Q: What does r²SCAN give for rhombohedral BaPt6Al12 (R-3m, No. 166)?
A: The wavelength (dip in reflectance) is 480 nm and the reflectance (dip in reflectance) is 51 %.

Task: estimate the r²SCAN result for tetragonal Zr3Ru2Ag (P4/mmm, No. 123).
Answer: wavelength (dip in reflectance) 390 nm and reflectance (dip in reflectance) 42 %

Task: estimate the r²SCAN result for LaRuZn4 (Cmmm).
Answer: wavelength (dip in reflectance) 690 nm and reflectance (dip in reflectance) 44 %

Task: estimate the r²SCAN result for hexagonal CaRu2Al9 (P6/mmm, No. 191).
Answer: wavelength (dip in reflectance) 430 nm and reflectance (dip in reflectance) 55 %